DFT results

Formula; Symmetry; System; Functional; Remark; net spin moment [μB per atom]
CoV; No. 221; -; LAK; -; 0.99
MnSbO₂I; No. 11; at the lattice parameters of CdSbO₂I; AM05+U; -; 1.00
AuFeF₆; No. 148; -0.8% (10-10) biaxial strain; N12-SX; -; 0.38
CuAu-I-type MnPt; -; -0.8% axial strain in the [001] direction; LDA (VWN); -; 0.00
D019 WCo3; P63/mmc; -2% biaxial strain in the (0001) plane; HSE06 hybrid DFT; -; 0.64
BaIrSiO6; P312; -; DFT (PBEsol); -; 0.14
Cr₂YSiP; No. 107; -; r2SCAN+SOC; not the ground state; 0.96
Ga₂MoNaF₆; No. 225; -; r2SCAN+rVV10; -; 0.30